Calculated properties

barium copper oxide BaCu2O2 (I4_1/amd, tetragonal) by r2SCAN, averaged at 300 K => mean hole mass 1.624 mₑ
tantalum osmium germanide TaOsGe (F-43m, cubic) by r2SCAN => formation energy -0.16 eV/atom
LiGa(CN2)2 (C2/m, monoclinic) by r2SCAN, of the electrons alone => birefringence 0.704, refractive index 1.964
K2Na4Te5 (Immm) by r2SCAN => magnetic moment 0.00 μB/atom
cesium lithium chloride CsLiCl2 (P4/nmm, tetragonal) by r2SCAN+rVV10, quasi-harmonic to first order => mean linear thermal expansion at 300 K by r2SCAN 38.2 10⁻⁶/K, mean Grüneisen parameter at 300 K by r2SCAN 1.70, thermal pressure coefficient at 300 K by r2SCAN 2.38 MPa/K
OsSbTe (P2_1/c, monoclinic) by r2SCAN => formation energy -0.13 eV/atom
marcasite-type RuP2 (Pnnm, orthorhombic) by r2SCAN => electronic permittivity 17.41, lowest optical vibration 198 cm⁻¹, highest vibration at Γ, with the longitudinal shift 507 cm⁻¹, largest principal refractive index 4.36, mean Born charge of Ru -5.84 e
sodium aluminum fluoride Na3AlF6 (Fm-3m, cubic) by HSE06 => computed least direct gap 8.40 eV